compound & space group & system & method & remark & result \\
\hline
In$_{2}$SSe$_{2}$ & No. 109 & - & HSE06 & - & calculated band gap 2.33 eV \\
Ge$_{3}$HfO$_{8}$ & No. 10 & - & MS2 & - & calculated band gap 1.91 eV \\
Mg$_{5}$S$_{2}$Te$_{3}$ & No. 119 & [110]–[001] shear strain: +5.4% & PET-OMAD-S (machine-learned potential) & - & energy relative to the unstrained cell 4.521 meV/atom; shear stress 0.959 GPa \\
HfZrCoNi & Amm2 & -2% biaxial strain in the (001) plane & PBEsol+DMFT & - & largest lasting moment of a d shell in the paramagnet 0.109 μB; largest instantaneous moment of a d shell 1.425 μB; mass enhancement of the quasiparticles 1.118 \\
ZrCo2P2 & P-3m1 & +2% uniaxial strain along [11-20] & r²SCAN & - & calculated band gap 0.00 eV \\
MgCdSe2 & P-4m2 & - & PET-OMat-S (machine-learned potential) & - & lowest optical phonon at the zone centre (negative if imaginary) 41.56 cm⁻¹ \\
Hf$_{2}$FeCu & No. 225 & - & AM05 & - & density of states within about 0.2 eV of the Fermi level 0.740 states/eV per atom; mean Fermi velocity 3.328 10⁵ m/s; spin polarisation near the Fermi level 12.57 %; largest spin moment on one atom 0.417 μB \\
CaIn2O4 & Cmcm & - & BLYP & - & mean electron mass 0.21 electron masses \\
N$_{2}$H$_{8}$AtCl & No. 216 & - & DD-r2SCANH & - & calculated band gap 6.04 eV \\
CrZnAl$_{2}$ & No. 119 & - & r²SCAN & doubtful: a missing or small moment may come from starting with too little spin, or none; without LO-TO splitting & top optical phonon 360 cm⁻¹ \\
VPd$_{3}$ & No. 166 & - & r²SCAN & - & net moment 0.37 μB per atom \\
Hf$_{3}$BN$_{2}$ & No. 71 & -2.25% biaxial strain parallel to (001) & r²SCAN & - & lattice constant a 3.200 Å; lattice constant b 4.502 Å; lattice constant c 9.945 Å; density 13.31 g/cm³; mean distance to the nearest neighbour 2.251 Å; shortest distance from B to its first shell of neighbours 2.251 Å \\